Calculated properties

amorphous ZrF4, reaction Zr* + 4 F* + 4 Ga(NMe2)3(g) → Zr vacancy + Zr(NMe2)4(g) + 4 GaF(NMe2)2(g) at a top Zr atom (originally bonded to 6 F), 1.39 nm² cell by rev-vdW-DF2//r²SCAN+rVV10 (remark: r2SCAN+rVV10 missed its lab check on which materials etch; one site of one small amorphous model) -> overall energy of reaction per atom etched 4.33 eV
alpha-AlF₃ (011̄2), 6-fold coordinated site, reaction Al* + 3 F* + 3 SiI4(g) → Al vacancy + AlI3(g) + 3 SiFI3(g) at a top Al atom (originally bonded to 6 F), lateral cell area of 1.92 nm² by ωB97M-V//r²SCAN+rVV10 (remark: r2SCAN+rVV10 missed its lab check on which materials etch) -> overall energy of reaction per atom etched 4.77 eV
F-terminated m-ZrO₂(1̄11) (18.0 F nm⁻²), reaction Zr* + 4 F* + 4 H2(g) → Zr vacancy + ZrH4(g) + 4 HF(g) at a top Zr atom (originally bonded to 6 F; already out on the surface, 6.4 Å from its lattice site), rebuilt surface geometry, in-plane cell area 1.33 nm² by r²SCAN+rVV10 (remark: this method missed its lab check on which materials etch; the surface has many rebuilt forms, and lower ones may exist; the surface is metastable, as it has a lower form) -> overall energy of reaction per atom etched 12.22 eV